First-principles data

compound, space group, system, theory, remark, result
orthorhombic NaCoF4, Cmmm, -, HSEsol, -, highest spin moment of any atom 3.287 μB
SnSi4Ge5, I-4m2, -2.4% biaxial strain in the (001) plane, DFT (PBE), -, lattice strain perpendicular to the (001) planes 1.731 %
cubic Li2AuBi, F-43m, -, WC, -, electronic DOS in a window of about ±0.2 eV centered on the Fermi energy 0.124 states/eV per atom
monoclinic SnSi2O6, C2, +1.6% biaxial strain in the (001) plane, DFT (PBEsol), doubtful, hole effective mass mh* harmonically averaged over directions 2.946 mₑ
monoclinic FeCo2Ni3, C2/m, -, DFT (LDA), doubtful: it includes the strain energy of another functional's geometry, ΔHf 0.00 eV/atom
In2GaSe4, P3m1, -, PBE+D3(BJ), -, mass per unit volume 5.372 g/cm³; average nearest-neighbor distance 2.585 Å; cell length a 4.072 Å; lattice constant c 13.24 Å; mean first-shell distance ⟨R⟩ for the Se site 2.642 Å
trigonal ordered Sn0.5Si0.5O2, P321, on the lattice of GeSiO4, DFT (r2SCAN), -, calculated electronic band gap 2.92 eV
orthorhombic Lu2RhCoC2, Pmmm, "+1.5% biaxial strain in the (100) plane, other dimensions held", DFT (PBEsol), -, electronic DOS in a window of about ±0.2 eV centered on the Fermi energy 0.562 states/eV per atom; strain energy 8.320 meV per atom; mean in-plane stress σ∥ (positive = tensile) 5.936 GPa
CaCdCl4, -, "2D sheet, on the lattice of CaZnCl4", PBE+D3(BJ), -, E_vac − E_VBM 8.01 eV
hexagonal CsScCl3, P63/mmc, -, DFT (PBE), -, ΔHf -2.01 eV/atom
ScN, P63/mmc, -, vdW-DF-cx, -, hole effective mass mh* harmonically averaged over directions 0.333 mₑ
trigonal GaAl2PAs2, P3m1, -, DFT (PBEsol), -, average volume per atom 22.0 A^3/atom
trigonal ordered MnTe0.5Se0.5, P3m1, -, MACE-MPA-0 (machine-learned potential), -, ΔHf -0.26 eV/atom
tetragonal YCoPb5, P4/mmm, -, DFT (PBEsol), -, total magnetic moment per atom 0.13 μB/atom
hexagonal CoCu, P-6m2, -, DFT (PBEsol), -, average volume per atom 10.9 A^3/atom
monoclinic AgCrS2O8, C2/m, -, DFT (r2SCAN), -, total magnetic moment per atom 0.25 μB/atom